## clean Ru(0001), reaction HfCl4 → HfCl3* + Cl* at a full inhibitor layer of pivalic acid (bound by tBuCOOH → C5H9O2* + ½ H2; 3.8 per nm²), supercell area of 1.57 nm²
r2SCAN+rVV10 results
remark: not checked against measurements
reaction energy (from the separated reactants to the adsorbed products): -1.82 eV

## dried amorphous SiO2, with strained, exposed Si and 1.4 free OH per nm², reaction RuO4 → RuO4* (with its Ru=O added across a bond of the surface's Si, which opens), 1.45 nm² cell
rev-vdW-DF2//r2SCAN+rVV10 results
remark: not checked against measurements; one patch of a glass that a learned potential made; the slab has a lower form
reaction energy (from the separated reactants to the adsorbed products): -0.73 eV

## isolated neutral Be–Br atom pair, lowest electronic state found, relative to the separated-atom limit
scalar-relativistic PBE0 results
remark: not checked against measurements
interaction energy (0.35 Å apart): 855.5 eV
interaction energy (0.4 Å apart): 622.9 eV
interaction energy (0.45 Å apart): 455.3 eV
interaction energy (0.5 Å apart): 336.5 eV
interaction energy (0.6 Å apart): 193.2 eV
interaction energy (0.7 Å apart): 118.8 eV

## SiH2F* → SiH2* + F* on the Si-terminated Mo3Si(110) surface
harmonic transition-state theory on optB88-vdW//rev-vdW-DF2 results
remark: the same calculation in rev-vdW-DF2 missed its lab check on barriers
log10 of the forward rate constant in s⁻¹ (200 °C): 8.4
log10 of the forward rate constant in s⁻¹ (300 °C): 9.1
log10 of the forward rate constant in s⁻¹ (400 °C): 9.6
log10 of the backward rate constant in s⁻¹ (300 °C, per site at unit coverages): 9.3

## H2F3⁻-induced Si–Si cleavage of Si(SiH3)F2-SiH3 in water (cluster model for Si), 3 added explicit waters, c(etchant) = 1 mol/L, along the associative path
B3LYP-D4/C-PCM results
remark: this method missed its lab check; rough, as its top isn't a saddle
Gibbs energy rise at 25 °C (between the two points that set ωB97M-V's barrier): 87.2 kJ/mol

## Si(CH3)3(OC(CF3)(CHC(CF3)(O))) adsorbed on Ir(111)
rev-vdW-DF2 results
remark: this method missed its lab check
adsorption energy (negative if bound): -2.08 eV
formation energy (against CH4(g), SiH4(g), H2O(g), HF(g) and H2(g)): 7.83 eV

## amorphous InZnO_x (In/Zn = 5/1), O atom (bonded to 4 In; 3.28 Å from the defect) at an O vacancy (charge 0; the missing O was bonded to 1 In and 2 Zn; nearest metals In at 1.7 Å, Zn at 1.7 Å, Zn at 2.6 Å, In at 3.5 Å and In at 3.6 Å)
HSE06 on r2SCAN geometries results
remark: such values missed their lab check; a learned potential made the glass
quadrupole coupling C_Q of ¹⁷O: -2.48 MHz

## gaseous Se2, name: diselenium
ωB97X-D3(BJ) results
Hirshfeld charge on each Se atom: 0.00 e
Hirshfeld spin population on each Se atom: 1

## the gas-phase dissociative electron attachment e⁻ + WOBr → WBr⁻ + O
ωB97M-V//ωB97X-D3(BJ) results
remark: not checked against measurements; a ground state's spin is unsure
thermochemical threshold energy at 0 K: 5.69 eV

## gaseous ZrF(OH), name: fluoro(hydroxo)zirconium
ωB97M-V//ωB97X-D3(BJ) results
Zr 5s share of the extra electron's orbital in the relaxed anion: 73 %
Zr 4d share of the extra electron's orbital in the relaxed anion: 20 %
share of the extra electron's orbital in the relaxed anion that lies outside the free atoms' occupied shells: 7 %
root-mean-square radius of the extra electron's orbital in the relaxed anion: 2.6 Å

## amorphous InGaZnO4 of low density (5.24 g/cm³), Ga atom (bonded to 4 O; 3.79 Å from the defect) at an O vacancy (charge +2; the missing O was bonded to 1 In and 2 Zn; nearest metals Zn at 2.2 Å, In at 2.4 Å, Zn at 3.0 Å, Ga at 3.1 Å and Ga at 3.2 Å)
r²SCAN results
remark: such values missed their lab check; a learned potential made the glass
quadrupole coupling C_Q of ⁷¹Ga: 20.6 MHz
field-gradient asymmetry η: 0.60

## gaseous Al2(OtBu)6 in the saturated vapor over solid Al2(OtBu)6, molecular crystal, space group P-1, 1 formula unit per primitive cell, hypothetical packing copied from the In analogue, an ordered model of a disordered crystal
rev-vdW-DF2 results
remark: this method missed its lab check on differences between like compounds; melting and decomposition are ignored; this method overstates metal-organics' vapor pressures, on average over tenfold; this functional's sublimation energies depend on the pseudopotentials
mole fraction (at the temperature where the vapor pressure is 1 Torr): 1